Calculated properties

Q: What does DFT-PBE give for cubic Pt-Cu compound PtCu (#221) (at 12 GPa)?
A: The lattice parameter a is 2.968 Å, the mass density is 16.42 g/cm3, the mean nearest-neighbour distance is 2.571 Å and the average nearest-neighbor distance at the 8-coordinate Pt site is 2.571 Å.
When PtCu (hongshiite, R-3m) at ambient pressure is measured, the density is 15.75 g/cm³.

Q: What does PET-OMat-S (machine-learned potential) give for GaAl2BN4 (Pm)?
A: The heat of formation is -0.97 eV per atom.